First-principles data

At the r²SCAN level, a sheet of SnGeO2 (remark: doubtful: the cell and its end members may not have kept one structure) shows an E_mix (reference: SnO and GeO sheets of the same type) of -10.22 meV/atom.